{"compound": "Cd2Zn2Se3Te", "space_group": "C2", "method": "r2SCAN", "calculated maximum gap around the Fermi energy [eV]": 1.272, "calculated occupied-unoccupied gap [eV]": 1.272}
{"compound": "In2AlAs3", "space_group": "P1", "system": "Zn substituting for In (site 1 of 4), 1 in 12", "method": "r2SCAN", "length of lattice vector a [Å]": 4.185, "cell parameter along the b axis [Å]": 8.408, "cell parameter along the c axis [Å]": 9.390, "doped-site bond distance d_avg, averaged over the 4 nearest neighbours [Å]": 2.458, "change in average atomic volume [%]": -1.401}
{"compound": "Sr2Ca6Ir", "space_group": "Fm-3m", "system": "Zr substitutional on Ca, 1 out of 24", "method": "PBEsol", "substitution energy E_sub [eV]": 1.15}
{"compound": "BaCuAlSi2(100) slab", "space_group": "I-4m2", "system": "8.7 Å thick film", "method": "LDA", "mean density of states in a window of roughly ±0.2 eV centred on EF [states/eV per atom]": 0.337}
{"compound": "RhZn2Al6", "space_group": "P31m", "system": "neutral Al vacancy defect (13-fold site), 27-atom supercell, referenced to the pure elements", "method": "PBEsol", "formation energy [eV]": 0.66}
{"compound": "V3AlC2", "space_group": "P63/mmc", "system": "N substitutional on C, 1 out of 16", "method": "HSE06", "substitution energy E_sub [eV]": -0.73}
{"compound": "CuGeNO", "space_group": "Pmc21", "method": "PET-OMAD-S (machine-learned potential)", "volume [Å³ per atom]": 13.2}
{"compound": "CdZn4O5", "space_group": "I-4", "system": "(100) surface, 11.0 Å film", "method": "PBEsol", "ionisation energy [eV]": 5.94}